Within GGA-PBEsol, PtFe$_7$ in Cmmm (-2% biaxial strain in the (010) plane) is found to have a longest Fe–neighbour distance in the first coordination sphere of 3.005 angstrom and a strain along the (010) plane normal of 1.373 %.
Within r²SCAN, ZnIn4P4Se in R3m (+1.6% biaxial strain in the (0001) plane) is found to have a conduction-band effective mass of 0.08 m₀.